Computed values

C16H11NO3 (P-1) was studied in r2SCAN+rVV10, where its density of states effective mass for electrons equals 2.7 m0, its conduction band effective density of states N_c at room temperature equals 1.1e+20 cm^-3, its energy difference between the first and second conduction bands equals 0.02 eV, its effective hole mass equals 16 m0, its valence-band density-of-states effective mass equals 9.2 m0 and its effective valence band density of states (300 K) equals 7e+20 cm^-3.